compound; system; theory; remark; Pt 4f7/2 core-electron binding energy (CEBE) from EF on a scale anchored to one measured line [eV]; platinum 4f7/2 core-electron binding energy shift (ΔCEBE) from the same level in the substrate [eV]
bare (111)-oriented platinum surface; "surface Pt atom (bonded to 9 Pt, and to Ru of the adsorbate; level with the adsorbate-free surface's top heavy atom) beside the adsorbed product of the step Ru(dmbd)(CO)3 → C9H9O3Ru* + H* (Ru(dmbd)(CO)3 dissociates at a C-H bond of one of the diene's methyls; dmbd = 2,3-dimethylbutadiene), surface coverage 0.94 nm⁻²"; PBEsol ΔSCF on r²SCAN+rVV10 geometries; "its lab check passed, but had no case like this; the program warned about the relaxation's electronic state; the product may have lower forms"; 70.88; -0.18